- CrN2W (Cm), tungsten-site molybdenum (MoW), 1 in 8: DFT (PBEsol) density of states within about 0.4 eV of the Fermi level 0.463 states/eV per atom, net spin moment of the cell 0.052 μB, largest spin moment on one atom 2.073 μB
- Cu4Ga3SnSr2 (P-4m2), copper-site palladium (PdCu) (site 3 of 3), 25% Pd: PBEsol+SOC density of states within about 0.4 eV of the Fermi level 0.472 states/eV per atom
- As2Ni4Y (P42/mnm): BEEF-vdW density of states within about 0.4 eV of the Fermi level 0.760 states/eV per atom
- La14InAl (P4/mmm), neutral In-on-La antisite (site 3 of 5), 32-atom cell: HSE06 hybrid DFT density of states within about 0.4 eV of the Fermi level 1.073 states/eV per atom
- MoN (P63/mmc), molybdenum-site platinum (PtMo) (site 2 of 2), 1 in 16: DFT (PBEsol) density of states within about 0.4 eV of the Fermi level 0.429 states/eV per atom
- BMn (I41/amd), manganese-site nickel (NiMn), 1 in 16: DFT-LDA density of states within about 0.4 eV of the Fermi level 0.770 states/eV per atom, spin polarisation near the Fermi level 26.07 %, net spin moment of the cell 23.69 μB, largest spin moment on one atom 1.660 μB
- Ag6Cu5Al (Amm2): HSE06 hybrid DFT density of states within about 0.4 eV of the Fermi level 0.256 states/eV per atom
- SrCa3Pt (Pm-3m), neutral Sr vacancy, 40-atom cell: HSE06 hybrid DFT density of states within about 0.4 eV of the Fermi level 0.571 states/eV per atom
- YAlSn2 (P4/mmm), neutral H interstitial, 32-atom cell: r2SCAN+D3(BJ)-ATM density of states within about 0.4 eV of the Fermi level 0.406 states/eV per atom
- AlAuNb (P63/mmc), neutral vacant gold site (VAu), 36-atom cell: r2SCAN meta-GGA density of states within about 0.4 eV of the Fermi level 0.673 states/eV per atom
- Ag5Au5Ba2 (Pmmm): DFT (PBEsol) density of states within about 0.4 eV of the Fermi level 0.398 states/eV per atom
- Ca2Pt4SnZn3 (P-4m2), zinc-site lithium (LiZn) (5-fold site), 1 in 12: r2SCAN meta-GGA density of states within about 0.4 eV of the Fermi level 0.353 states/eV per atom
- Hf2Ta4SiGe3 (Amm2): DFT (PBEsol) density of states within about 0.4 eV of the Fermi level 0.328 states/eV per atom, shear modulus (Hill average) 113.4 GPa, Young's modulus (Hill average) 283.5 GPa, highest zone-centre vibration of the computed cell 404.3 cm⁻¹, energy of mixing from HfTa2Si2 and HfTa2Ge2 in the P4/mbm structure -0.217 meV/atom, Poisson's ratio (Hill average) 0.250
- ordered Hf0.5Ti0.5Ni2 (F-43m), neutral vacant nickel site (VNi), 24-atom cell: DFT (PBEsol) density of states within about 0.4 eV of the Fermi level 1.106 states/eV per atom
- FeIr6Pt (P4/mmm): optB86b-vdW density of states within about 0.4 eV of the Fermi level 1.199 states/eV per atom, spin polarisation near the Fermi level 14.25 %, largest spin moment on one atom 2.327 μB
- CaGe2PtSi (I4mm), calcium-site cadmium (CdCa), 1 in 5: r2SCAN+SOC density of states within about 0.4 eV of the Fermi level 0.298 states/eV per atom
- Ge3PtTe4Y8 (R-3m), yttrium-site lutetium (LuY) (next to 3 Ge and 3 Te), 1 in 16: r2SCAN+rVV10+SOC density of states within about 0.4 eV of the Fermi level 0.371 states/eV per atom
- CGaMo2 MAX phase (P63/mmc), gallium-site silicon (SiGa), 1 in 8: DFT-LDA density of states within about 0.4 eV of the Fermi level 0.576 states/eV per atom
- Zr4AuGe (P4/mcc): DFT (PBEsol) density of states within about 0.4 eV of the Fermi level 0.960 states/eV per atom
- Ti3Nb3Si4 (Amm2), neutral Si vacancy (site 3 of 3), 30-atom cell: r2SCAN meta-GGA density of states within about 0.4 eV of the Fermi level 0.534 states/eV per atom
- HfN8Ti15Zn8 (P3m1): HSE06 hybrid DFT density of states within about 0.4 eV of the Fermi level 0.347 states/eV per atom
- Sc2Mn3Al (R-3m): DFT-LDA density of states within about 0.4 eV of the Fermi level 1.056 states/eV per atom
- Mg11PtSr (P-1): HSE06 hybrid DFT density of states within about 0.4 eV of the Fermi level 0.428 states/eV per atom
- Co2Ir4Ru3 (Immm): DFT-LDA density of states within about 0.4 eV of the Fermi level 1.059 states/eV per atom
- RuCo2PtAl4 (R-3m): r2SCAN meta-GGA density of states within about 0.4 eV of the Fermi level 0.415 states/eV per atom
- PdPtSi (P4/nmm), silicon-site indium (InSi), 1 in 8: HSEsol density of states within about 0.4 eV of the Fermi level 0.107 states/eV per atom
- NiCuSn2 (P-3m1), Pb substituting for Sn, 1 in 18: HSE06 hybrid DFT density of states within about 0.4 eV of the Fermi level 0.313 states/eV per atom
- Ga5IrZr3 (P31m): HSE06 hybrid DFT density of states within about 0.4 eV of the Fermi level 0.323 states/eV per atom
- Co3IrRu3 (P3m1): OFR2 density of states within about 0.4 eV of the Fermi level 1.055 states/eV per atom, spin polarisation near the Fermi level -13.95 %, largest spin moment on one atom 1.772 μB
- SbSe8V4 (I-4m2), neutral vanadium antisite on the selenium site (7-fold site), 26-atom cell: DFT (PBEsol) (remark: doubtful: a label or description may not fit the structure that was computed) density of states within about 0.4 eV of the Fermi level 0.718 states/eV per atom, spin polarisation near the Fermi level -0.52 %, net spin moment of the cell 7.232 μB, largest spin moment on one atom 1.299 μB
- Au2CoSc3 (P4/mmm), gold-site zinc (ZnAu), 25% Zn: WC density of states within about 0.4 eV of the Fermi level 0.739 states/eV per atom, spin polarisation near the Fermi level 1.85 %, largest spin moment on one atom 0.687 μB
- Cu2HgSnSe2Te2 (C2), In substituting for Sn, 16.7% In: DFT (PBEsol) density of states within about 0.4 eV of the Fermi level 0.261 states/eV per atom